{"formula": "Nb4Co4Ga2BiSb", "sg": "I-4", "xc": "DFT-PBEsol", "remark": "without LO-TO splitting", "highest optical phonon frequency at Γ [cm^-1]": 292}
{"formula": "BaMg2Au", "sg": "Cmcm", "xc": "DFT-HSE06", "calculated E_gap [eV]": 0.0}
{"formula": "VTiSi", "sg": "P4/nmm", "case": "in the ZrTiSi lattice", "xc": "mBEEF", "average DOS within approximately ±0.2 eV of the Fermi level [states/eV per atom]": 1.109}
{"formula": "MoIr2Cu", "sg": "I4/mmm", "xc": "MACE-MPA-0 (machine-learned potential)", "second-order elastic constant C44 [GPa]": 148.3, "Poisson's ratio (Voigt–Reuss–Hill average)": 0.307, "polycrystalline P-wave velocity [km s⁻¹]": 5.267, "v_t (polycrystal) [km s⁻¹]": 2.781, "Debye characteristic temperature from elastic data [K]": 383.9}